Calculated properties

Formula & Space group & Functional & Lowest optical phonon at Γ (negative if imaginary) by HSE06 [cm⁻¹] & Highest phonon at Γ without the LO shift by HSE06 [cm⁻¹] & Lowest phonon among the waves that double the cell (negative if imaginary) by HSE06 [cm⁻¹] & Most imaginary phonon (negative, or 0 if there is none) by HSE06 [cm⁻¹] & Top of the phonon spectrum by HSE06 [cm⁻¹] & Mean phonon frequency by HSE06 [cm⁻¹] \\
\hline
SrMg2N2 & P-3m1 & harmonic phonons in HSE06 (as a correction to r2SCAN's) & 140 & 515 & 90 & 0 & 605 & 323 \\